Calculated properties

We ran PBEsol+DMFT on Cl_O (site 6 of 6) in BaV₃O₈ (P2₁/m, no. 11) (6.25% Cl doping) and found that its largest lasting moment of a d shell in the paramagnet is 0.959 μB and its largest instantaneous moment of a d shell is 1.614 μB.